Simulation summary

Si in #227, palladium on the silicon site at the undissociated screw dislocation, Burgers vector 1/2⟨110⟩, line along ⟨110⟩, core structure: glide set, reconstructed with a double period, one defect per 15.4 Å of line by HSE06 on r2SCAN geometries (remark: the same calculation in r2SCAN missed its lab check) -> segregation energy to the dislocation for charge state 0, sign chosen so that positive means attraction 1.88 eV